{"formula": "intermetallic Zr2NiCu", "sg": "No. 6", "xc": "r²SCAN", "bare plasma frequency ω_pl [eV]": 2.83, "square root of the mean-square Fermi velocity [×10⁵ m/s]": 2.56, "bulk resistivity × electron mean free path [×10⁻¹⁶ Ω m²]": 17.3, "min. plasma freq. [eV]": 2.57, "maximum plasma energy ħω_p [eV]": 3.27, "figure of merit ρλ along the optimal transport axis [×10⁻¹⁶ Ω m²]": 13.6}
{"formula": "KSr3(CO3)4", "sg": "R32", "xc": "r²SCAN", "net magnetic moment μ [Bohr magnetons per atom]": 0.05}
{"formula": "intermetallic YbRhSn", "sg": "No. 189", "xc": "r²SCAN", "principal component of the electric field gradient at the tin site [×10²¹ V/m²]": 1.45, "EFG asymmetry parameter η at the Sn site": 0.42}
{"formula": "intermetallic Zr3Ni4Al2", "sg": "No. 12", "xc": "r²SCAN", "single-crystal elastic constant C11 [GPa]": 160, "single-crystal elastic constant C12 [GPa]": 121, "single-crystal elastic constant C13 [GPa]": 130, "single-crystal elastic constant C22 [GPa]": 220, "single-crystal elastic constant C23 [GPa]": 106, "single-crystal elastic constant C33 [GPa]": 208}
{"formula": "aluminum americium tantalum oxide (AlAm2TaO6)", "sg": "No. 87", "xc": "r²SCAN", "valence-band separation E_v1 − E_v2 within the VBM spin channel [eV]": 0.00}
{"formula": "Y5Sn3Ge", "sg": "P63/mcm", "xc": "r²SCAN", "lightness in the CIE L*a*b* color space": 76, "redness (a*)": 0.00, "b* value": 4, "C*_ab": 4}
{"formula": "NaBa3TaO6", "sg": "R-3c", "xc": "r²SCAN", "average Na Bader charge [e]": 0.86, "average Ba Bader charge [e]": 1.55, "average Ta Bader charge [e]": 2.93, "average O Bader charge [e]": -1.41}
{"formula": "calcium iron platinum oxide (Ca2FePtO6)", "sg": "No. 12", "xc": "r2SCAN+U", "d_NN(Fe–O) [angstrom]": 1.98, "d_NN(Pt–O) [angstrom]": 1.98, "d_NN(Ca–O) [angstrom]": 2.30}